crystal, symmetry, system, method, result
4H-SiC, -, "defect pair of substitutional Mg on the Si site and O in an interstitial position, 4H polytype, charge +1, spin 1/2, on the quasi-cubic site of Si, about C1 symmetry, nucleus: C with 3 Si at 1.82 to 1.83 Å and 1 Mg at 2.02 Å, 3.52 Å from the atom with the most spin", DFT-HSE06, A_iso(¹³C) 8.21 MHz; ¹³C anisotropic hyperfine parameter b (A∥ = a + 2b) 8.29 MHz; integrated spin magnetization in the atom's Voronoi volume 0.080 electrons; integrated s spin density inside the atomic PAW sphere 0.003 electrons; integrated p spin density inside the atomic PAW sphere 0.046 electrons
C, Fd-3m, "Mg on C's site next to interstitial C, charge -1, spin 1/2, about Cs symmetry, nucleus: C with 3 C at 1.34 to 1.41 Å, part of the defect and with the most spin", DD-PBE0 on HSE06 geometries, A_iso(¹³C) 77.4 MHz; ¹³C anisotropic hyperfine parameter b (A∥ = a + 2b) 79.1 MHz; integrated spin magnetization in the atom's Voronoi volume 0.652 electrons